Computed values

HCHO(ads) → HCO(ads) + H(ads) on the Rh(100) surface by harmonic transition-state theory on RPBE//rev-vdW-DF2 => log₁₀ of the forward rate constant kf (s⁻¹) at 200 °C 12.6, log₁₀ of the forward rate constant kf (s⁻¹) at 300 °C 12.7, log₁₀ of the forward rate constant kf (s⁻¹) at 400 °C 12.8, log10 kb (s⁻¹ per site, unit coverages) at 300 °C 6.8, log10 of the reactive sticking coefficient at 300 °C -0.1
N on Si's site near the interface of pseudomorphic Si0.75Ge0.25 on Si(001), 0.3 Å deep on the Si side of interface 1, 4 Si bonds at the site by r2SCAN (remark: one site in one model; the same calculation in HSE06 missed its lab check) => U_eff (q = 0) 0.54 eV